Computed values

* amorphous Zr-Lu-O (cation ratio Zr:Lu = 65:35): r²SCAN+rVV10 (remark: a learned potential made the glass) density 6.834 g/cm³, Young's modulus 139 GPa, mean coordination of the cations 6.43, mean bond length 2.174 Å, formation energy -3.71 eV/atom
* amorphous Sn-Ge-Zn-O (cation ratio Sn:Ge:Zn = 55:29:16): r²SCAN (remark: a learned potential made the glass) static dielectric constant 12.3